Q: What does rev-vdW-DF2 give for SnPt<sub>4</sub>Zr<sub>4</sub>GeSi<sub>2</sub> (space group Pm, No. 6) (remark: doubtful: it includes the strain energy of another functional's geometry)?
A: The formation energy from the elements is -0.99 eV per atom.

Task: estimate the HISS result for an AlZn<sub>2</sub>AgSe<sub>4</sub>(100) slab (space group I-42m, No. 121) (14.4 Å thick).
Answer: calculated bandgap 2.23 eV

Task: estimate the EAM (force field) result for Ni<sub>4</sub>PtCo<sub>2</sub> (space group Imm2, No. 44).
Answer: cell volume per atom 11.4 Å³/atom

Q: What does MACE-MPA-0 (machine-learned potential) give for an AlZnNO(100) slab (space group Pca2<sub>1</sub>, No. 29) (11.0 Å thick)?
A: The surface energy σ is 1.49 J m⁻².

Q: What does r2SCAN give for CuTaGe<sub>2</sub> (space group P4/nmm, No. 129)?
A: The electronic density of states near the Fermi level (within about 0.4 eV) is 0.248 states/eV per atom.

Q: What does HSE06 give for Cs<sub>2</sub>PSe<sub>5</sub> (space group P-1, No. 2)?
A: The calculated largest energy gap near the Fermi level is 2.559 eV and the calculated gap between the highest occupied and lowest unoccupied levels is 2.559 eV.

Q: What does r2SCAN give for V<sub>W</sub> (q = 0) in Mo<sub>7</sub>W (space group R-3m, No. 166) (32-atom simulation cell) (remark: doubtful)?
A: The electronic density of states near the Fermi level (within about 0.4 eV) is 0.565 states/eV per atom.

Q: What does PET-OMat-S+D3(BJ) (machine-learned potential) give for GaWSe<sub>4</sub> (space group C2/m, No. 12)?
A: The Voigt–Reuss–Hill shear modulus is 24.70 GPa, the isotropic Young's modulus in the Voigt–Reuss–Hill (VRH) scheme is 65.36 GPa, the highest phonon frequency at q = 0 for the cell used in the calculation is 279.6 cm^-1, the isotropic Poisson ratio (VRH) is 0.323, the polycrystalline longitudinal elastic wave velocity v<sub>l</sub> is 3.567 km s⁻¹ and the polycrystalline shear wave velocity is 1.823 km s⁻¹.

Q: What does PBEsol give for a PtPdGe(11-20) slab (space group P3m1, No. 156) (6.1 Å thick)?
A: The electronic density of states near the Fermi level (within about 0.2 eV) is 0.619 states/eV per atom.

Q: What does DSH+SOC give for Zn<sub>2</sub>HgTe<sub>3</sub> (space group Pm, No. 6)?
A: The calculated largest energy gap near the Fermi level is 1.256 eV and the calculated gap between the highest occupied and lowest unoccupied levels is 1.256 eV.

Task: estimate the r2SCAN result for GaTi<sub>4</sub>GeN<sub>2</sub> (space group P-6m2, No. 187).
Answer: lattice parameter a 3.007 Å and unit cell dimension c 13.09 Å

Task: estimate the r²SCAN+SOC result for BaAg2Al (space group P63/mmc).
Answer: electronic density of states near the Fermi level (within about 0.2 eV) 0.519 states/eV per atom

Q: What does optB86b-vdW give for an atomically thin sheet of AgBrCl (space group Cm, No. 8) (4-layer slab)?
A: The electronic density of states near the Fermi level (within about 0.2 eV) is 0.712 states/eV per atom.

Task: estimate the PBEsol result for rock-salt hafnium nitride.
Answer: isotropic Poisson ratio (VRH) 0.256, polycrystalline longitudinal elastic wave velocity v<sub>l</sub> 6.017 km s⁻¹, polycrystalline shear wave velocity 3.445 km s⁻¹ and Θ<sub>D</sub> (elastic) 506.3 K
When HfN (Fm-3m) is measured, the Poisson's ratio is 0.25 (cubic) and the Debye temperature is 291 K (NaCl type, 298 K, diffraction, X-ray Debye-Waller factors).

Q: What does r²SCAN+D3(BJ) give for Ag<sub>2</sub>TeI<sub>6</sub> (space group R-3, No. 148)?
A: The elastic stiffness constant C<sub>33</sub> is 20.93 GPa, the elastic stiffness constant C<sub>44</sub> is 5.97 GPa and the isotropic Poisson ratio (VRH) is 0.299.

Q: What does optPBE-vdW give for P<sub>S</sub> (next to 5 Pb and 1 Sn) in Sn<sub>2</sub>Pb<sub>3</sub>S<sub>3</sub>Te<sub>2</sub> (space group Cm, No. 8) (substitution level 1/9) (remark: doubtful: it includes the strain energy of another functional's geometry)?
A: The substitution energy E<sub>sub</sub> is 1.75 eV.

Task: estimate the rVV10 result for an atomically thin sheet of Ni<sub>5</sub>SiSe<sub>2</sub> (space group I4/mmm, No. 139) (1-layer).
Answer: work function φ 4.72 eV

Task: estimate the HSE06 result for the (10-10) surface of NbCu2 (space group P63/mmc) (12.5 Å film) (remark: doubtful: it includes the strain energy of another functional's geometry).
Answer: surface energy σ 1.80 J m⁻²

Q: What does PBEsol give for H<sub>i</sub> (q = 0) in V<sub>2</sub>Nb (space group Fd-3m, No. 227) (24-atom supercell, Nb-rich conditions)?
A: The energy of formation is -0.77 eV.

Task: estimate the PBEsol result for a Zn<sub>3</sub>Hg<sub>2</sub>Se<sub>4</sub>Te(010) slab (space group Imm2, No. 44) (6.3 Å thick).
Answer: calculated bandgap 0.60 eV

Task: estimate the PBEsol result for In<sub>Pb</sub> (site 1 of 3) in SnPb<sub>5</sub>Te<sub>6</sub> (space group P-3m1, No. 164) (substitution level 1/15) (remark: doubtful).
Answer: substitution energy E<sub>sub</sub> 0.39 eV

Q: What does BEEF-vdW give for Ir<sub>Co</sub> (next to 10 Co and 2 Hf) in Co<sub>8</sub>Hf (space group I4/mmm, No. 139) (substitution level 1/24) (remark: doubtful: it includes the strain energy of another functional's geometry)?
A: The substitution energy E<sub>sub</sub> is -0.27 eV.

Task: estimate the HISS result for a Ni<sub>2</sub>CaP<sub>4</sub>(010) slab (space group Fddd, No. 70) (6.9 Å thick).
Answer: calculated bandgap 0.00 eV

Q: What does LDA+U give for a (10-10)-cut slab of PdGdSb (slab thickness of about 8 Å)?
A: The electronic density of states near the Fermi level (within about 0.2 eV) is 0.299 states/eV per atom, the spin polarization around the Fermi energy is 34.81 % and the largest single-site spin moment (m<sub>max</sub>) is 6.931 μ_B.